Ba3C3N3Rh (P6_3/m, hexagonal), [11-20] axis strained uniaxially by -0.8% by PET-OMat-S (machine-learned potential) -> volume 22.2 Å^3/atom
SnTi8 (I4/mmm, tetragonal) by PET-MAD-S 1.6 (machine-learned potential) -> volume 17.8 Å^3/atom
MgGa2O4 (Cmce) by GGA-PBEsol -> G_Hill 66.39 GPa, VRH Young's modulus 169.5 GPa, polycrystalline Poisson's ratio ν (Hill average) 0.277, polycrystalline longitudinal elastic wave velocity vl 6.582 km/s, transverse wave speed cT in a polycrystalline solid 3.658 km/s
CuGa2Hf (Cmcm, orthorhombic), at a pressure of 2 GPa by HSE -> electronic density of states near the Fermi level (within about 0.2 eV) 0.353 states/eV per atom